{"compound": "EtOH adsorbed on amorphous SiO2 with 4.1 Si-CH3 per nm²", "system": "molecular adsorbate, areal density 0.69 nm⁻²", "method": "r²SCAN+rVV10", "remark": "one small patch, and a learned potential made the glass", "shortest nonbonded distance from H of the adsorbed species to O of the substrate surface [Å]": 2.34}